Calculated properties

With B2GP-PLYP-D3(BJ)//ωB97X-D3(BJ), we obtain for gaseous MoO(NMe2)⁺ (triplet, cation of: (dimethylamido)oxomolybdenum) (remark: the singlet is spin-contaminated, so the true gap may differ much) a ΔE_elec(singlet − triplet) of 0.20 eV.
With r2SCAN on r2SCAN+rVV10 geometries, we obtain for the reaction Ga-O + H2O → Ga-OH + H-O of one molecule with one Ga-O bond in amorphous Ga2O3 (at one 1.89 Å bond picked for a low transition state, with the attacked Ga bonded to 5 O, and the leaving O to 3 Ga at angles of 103° and 118° to the bond) (remark: the same calculation in r2SCAN+rVV10 missed its lab check on reaction energies; a learned potential made the glass; other bonds change too; the search is unsure in glasses with a metal) a ΔEr with respect to the isolated gas molecule and the empty glass host (exothermic if < 0) of -0.43 eV.
Calculations on a Si vacancy next to a C-for-Si substitution in zinc blende GeSi (an ordered alloy, charge +1, spin 1/2, about Cs symmetry, nucleus: Ge with 1 C at 2.08 Å and 3 Si at 2.44 Å, 3.41 Å from the atom with the most spin) with r2SCAN on HSE06 geometries (remark: sensitive to the k-mesh) yield a N↑ − N↓ in the atom's Voronoi cell of 0.019 electrons.
Calculations on the reaction AlEt3 → AlEt2* + Et* (AlEt3 = triethylaluminium) on bare Cu(111) slab (at a gas pressure of 10 Pa, in a 0.88 nm² simulation cell) with transition-state theory on optB88-vdW//r2SCAN+rVV10 (remark: r2SCAN+rVV10 missed its lab check on sticking probabilities; crowded by its periodic images) yield a decadic logarithm of the rate coefficient in s⁻¹ for reaction out of the adsorbed state at 250 °C of 10.8.
Calculations on the pre-reactive complex for gas-phase ligand exchange between In(CH₃)₃ and AlH(CH₃)₂ to form InH(CH₃)₂ and Al(CH₃)₃ (spin multiplicity 1) with ωB97M-V//ωB97X-D3(BJ) (remark: not checked against measurements) yield an enthalpy at 298 K with respect to the infinitely separated reactants of -59.3 kJ/mol.
Calculations on a zero-bias junction of FE Hf₀.₅Zr₀.₅O₂(001) (Pca2_1) with N-terminated WN(0001) on both sides (8 cation layers thick, ordered alloy, NiAs-type WN strained to match the film, abrupt interfaces, single domain, polarization relative to cubic fluorite) with r2SCAN+rVV10 (remark: this method missed its lab check; the electrode is strained by up to 7.2%; the relaxation didn't fully converge; an electrode reconstructed; includes any change in the interface's bonding) yield an electron barrier change ΔΦn upon polarization switching (away from the electrode minus toward it) of -1.49 eV, a Φn(P away from electrode) − Φn(P toward electrode), scaled to a thick film of -1.05 eV and an effective screening length of the electrodes of -0.085 angstrom.
With a collision-limit estimate on PBE0-D3(BJ), we obtain for the gas-phase reaction [AlMe2(OtBu)]2 → 2 AlMe2(OtBu) (remark: not checked against measurements) an upper bound on log10(k∞/s⁻¹) at 200 °C of -6.5, an upper bound on log10(k∞/s⁻¹) at 300 °C of -1.7 and an upper bound on log10(k∞/s⁻¹) at 400 °C of 1.7.
With HSE06 + Boltzmann transport with a constant mean free path, we obtain for Ir₂LaSi₂ (P4/nmm, no. 129) (r²SCAN geometry) (remark: the same calculation in r2SCAN missed its lab check; so anisotropic that a polycrystal's value can lie far from the mean) an initial slope dρ_H/dB of the ordinary Hall resistivity for B ∥ a at 295 K (negative if electron-like) of 3.56 ×10⁻¹⁰ m³/C, a low-field ordinary Hall coeff. (295 K, B ∥ c, n-type negative) of 0.648 ×10⁻¹⁰ m³/C and a directional mean of the ordinary Hall coefficient for ωcτ ≪ 1 at 295 K (RH < 0 for electrons) of 2.59 ×10⁻¹⁰ m³/C.
Calculations on the reaction AlH(CH3)2* → Al(CH3)2* + H* on Al-terminated θ-CuAl2(001) precovered with 6.8 CH3 per nm² (A = 1.46 nm²) with RPBE//rev-vdW-DF2 (remark: the surface itself rearranges; the layer rearranges into a higher form than its reference, and a lower one may exist; the barrier may be too high, as the path starts above the reactants' lowest state) yield an Ea,rev (from separately adsorbed products) of 0.45 eV.
With r2SCAN+rVV10//rev-vdW-DF2, we obtain for an adlayer of OH on Ni(111) (0.85 nm² cell) (remark: not checked against measurements; at best metastable in rev-vdW-DF2; its magnetic state may differ from rev-vdW-DF2's) an average formation energy per adsorbate with respect to H₂O and H₂ gases, 14.2 adsorbates/nm² of -0.20 eV and an average formation energy per adsorbate with respect to H₂O and H₂ gases, 15.3 adsorbates/nm² of -0.11 eV.
Calculations on the reaction O-H* + SiH3Me → O-SiH2Me* + H2 (SiH3Me = methylsilane) on amorphous HfO2 with 6.7 OH per nm² (1.19 nm² cell, gas at 10 Pa) with transition-state theory on HSE06-D3(BJ)//r2SCAN+rVV10 (remark: r2SCAN+rVV10 missed its lab check on sticking probabilities; one patch of a glass that a learned potential made; other bonds change too) yield an Arrhenius activation energy for reaction from the adsorbed state (250 °C) of 0.74 eV, a decadic logarithm of the rate coefficient in s⁻¹ for reaction out of the adsorbed state at 250 °C of 3.9, a lg(k_rev/s⁻¹), T = 250 °C of 1.5 and a base-10 logarithm of the reactive sticking coefficient, 250 °C of -5.7.
With GGA-PBEsol, we obtain for a cell of 16 MgO formula units in the NaCl structure with 1 Be substituting for Mg ((111) film coherently strained by +1% in plane, Cm space group) (remark: not checked against measurements) a lowest optical phonon frequency at q = 0 (32-atom cell, no non-analytic correction) of 189 cm^-1 and a frequency of the highest zone-center optical mode (32 atoms per cell, no LO/TO splitting) of 703 cm^-1.